{"formula": "Sr3Hf2SnO9", "sg": "P-3m1", "xc": "DFT (PBEsol)", "formation energy per atom [eV atom⁻¹]": -3.10}
{"formula": "Co2AgTi", "sg": "P-6m2", "xc": "DFT (PBE)", "formation energy per atom [eV atom⁻¹]": 0.17}
{"formula": "AsSbSeTe2", "sg": "R3m", "xc": "r2SCAN+rVV10", "formation energy per atom [eV atom⁻¹]": -0.12}
{"formula": "Nb3MoS5Se3", "sg": "Pm", "xc": "LAK", "remark": "doubtful: it includes the strain energy of another functional's geometry", "formation energy per atom [eV atom⁻¹]": -0.98}
{"formula": "YLuF6", "sg": "P2/m", "xc": "DFT (PBE)", "remark": "doubtful: it includes the strain energy of another functional's geometry", "formation energy per atom [eV atom⁻¹]": -4.02}
{"formula": "Y5CoSb3", "sg": "P63/mcm", "xc": "DFT (PBE)", "formation energy per atom [eV atom⁻¹]": -0.81}
{"formula": "Cs2AgInI6", "sg": "P4/mmm", "xc": "PW91", "remark": "doubtful: it includes the strain energy of another functional's geometry", "formation energy per atom [eV atom⁻¹]": -1.10}
{"formula": "Ir2ZnSi2", "sg": "P-3m1", "xc": "optB88-vdW", "remark": "doubtful: it includes the strain energy of another functional's geometry", "formation energy per atom [eV atom⁻¹]": -0.39}
{"formula": "Ag3SI", "sg": "R3", "xc": "vdW-DF2", "formation energy per atom [eV atom⁻¹]": -0.35}
{"formula": "ordered In0.5Al1.5O3", "sg": "R32", "case": "ordered, space group R3, 38% unlike pairs", "xc": "DFT (PBE)", "formation energy per atom [eV atom⁻¹]": -2.60}
{"formula": "ScGe2SbSe5", "sg": "P3m1", "xc": "DFT (LDA)", "formation energy per atom [eV atom⁻¹]": -0.69}
{"formula": "ZrNbSi2", "sg": "Pmc21", "xc": "DFT (r2SCAN)", "formation energy per atom [eV atom⁻¹]": -0.78}
{"formula": "Au3Ag2Cu2Sn2", "sg": "P3m1", "xc": "revPBE", "remark": "doubtful: it includes the strain energy of another functional's geometry", "formation energy per atom [eV atom⁻¹]": 0.04}
{"formula": "Sn2Ge3Te5", "sg": "C2/m", "xc": "DFT (r2SCAN)", "remark": "doubtful: it includes the strain energy of another functional's geometry", "formation energy per atom [eV atom⁻¹]": -0.09}
{"formula": "hafnium dioxide (HfO2)", "sg": "P42/nmc", "xc": "SevenNet-0 (machine-learned potential)", "formation energy per atom [eV atom⁻¹]": -3.53, "observed": "HfO2 (phase not stated): formation enthalpy = -1140 kJ/mol"}
{"formula": "CsSnBrI2 perovskite", "sg": "P4/mmm", "xc": "PET-MAD-S 1.6 (machine-learned potential)", "formation energy per atom [eV atom⁻¹]": -1.29}
{"formula": "Al3B5N8", "sg": "Cm", "xc": "DFT (LDA)", "formation energy per atom [eV atom⁻¹]": -1.17}
{"formula": "NbSSe", "sg": "P3m1", "xc": "PBE+D3(BJ)", "formation energy per atom [eV atom⁻¹]": -1.00}
{"formula": "ordered Hf0.5Zr0.5O2", "sg": "C2/m", "xc": "DFT (PBE)", "formation energy per atom [eV atom⁻¹]": -3.39}
{"formula": "Hf2Ti2NbN5", "sg": "I4mm", "xc": "DFT (PBEsol)", "formation energy per atom [eV atom⁻¹]": -1.81}
{"formula": "InScAl2N4", "sg": "P3m1", "xc": "DFT (PBE)", "formation energy per atom [eV atom⁻¹]": -0.95}
{"formula": "SiC", "sg": "P3m1", "xc": "PBE+rVV10L", "formation energy per atom [eV atom⁻¹]": -0.28, "observed": "SiC (phase not stated): formation enthalpy = -65.3 kJ/mol, or -0.338 eV/atom (298 K, marked uncertain)"}
{"formula": "TaNb3S8", "sg": "P2/m", "xc": "SevenNet-l3i5 (machine-learned potential)", "remark": "doubtful: it includes the strain energy of another functional's geometry", "formation energy per atom [eV atom⁻¹]": -0.97}
{"formula": "NbSnSe4", "case": "2D sheet", "xc": "DFT (PBE)", "formation energy per atom [eV atom⁻¹]": -0.54}